Computed values

At the DFT (r2SCAN) level, K$_{2}$NaSbF$_{6}$ (P2$_{1}$/c, No. 14) shows a number of 3p electrons per potassium atom in filled states of 6.0, a VBM-referenced center of mass of the occupied K 3p partial DOS of -12.24 eV, a number of 5s electrons per antimony atom in filled states of 1.8, a VBM-referenced center of mass of the occupied Sb 5s partial DOS of -5.64 eV, a number of 5p electrons per antimony atom in filled states of 1.0 and a VBM-referenced center of mass of the occupied Sb 5p partial DOS of -5.25 eV.
At the r2SCAN+rVV10 level, Rb$_{3}$VTe$_{2}$Se$_{2}$ (Fmm2, No. 42) shows a number of 4p electrons per rubidium atom in filled states of 6.0, a VBM-referenced center of mass of the occupied Rb 4p partial DOS of -10.78 eV, a number of 3d electrons per vanadium atom in filled states of 3.7, a VBM-referenced center of mass of the occupied V 3d partial DOS of -1.87 eV, a number of 5s electrons per tellurium atom in filled states of 1.8 and a VBM-referenced center of mass of the occupied Te 5s partial DOS of -9.68 eV.